In₂USe₃ in No. 12 was studied in r2SCAN+rVV10, where its μ_U equals 2.07 μB. Within DFT (r2SCAN), Cs$_{3}$CmF$_{6}$ in P2$_{1}$/c, No. 14 is found to have a μ$_{Cm}$ of 6.36 μB. K3Ce3PuS8 in R-3m was studied in r2SCAN+rVV10, where its μ_Ce equals 0.81 μB and its μ_Pu equals 4.46 μB. Ba$_{8}$Rh$_{3}$O in R$\bar{3}$m, No. 166 was studied in r2SCAN+rVV10, where its μ_Rh equals 0.03 μB. Within r2SCAN+U, Pb$_{2}$CoPuO$_{6}$ in C2/m, No. 12 is found to have a μ_Co of 2.55 μB and a μ_Pu of 2.09 μB. Within DFT (r2SCAN), Cs$_{2}$CuF$_{4}$ in I4/mmm, No. 139 is found to have a μ_Cu of 0.73 μB and a μ_F of 0.07 μB. Within r2SCAN+rVV10, K₂UTe₂Se in No. 12 is found to have a μ_U of 2.14 μB, a μ_Te of -0.10 μB and a μ_Se of -0.08 μB. Within r2SCAN+rVV10, MnIn2SbSe6 in C2/c is found to have a μ_Mn of 4.00 μB.